PdIn(100) surface in No. 221, half a plane of Pd termination above In by DFT (r2SCAN) → surface energy σ 1.3 J m-2
ordered GaSb0.5As0.5(110) surface in No. 122, Ga termination above SbAs by r²SCAN+rVV10 → surface energy σ 0.8 J m-2
ZnPtAsO6(10-10) surface in No. 163, AsO2 (out of PtAsO2) termination above 2 O, Pt (out of PtAsO2) and 2 O by DFT (r2SCAN) → surface energy σ 1.1 J m-2
IrIn2(010) surface in No. 70, half a plane of Ir2In2 termination above In by DFT (r2SCAN) → surface energy σ 1.0 J m-2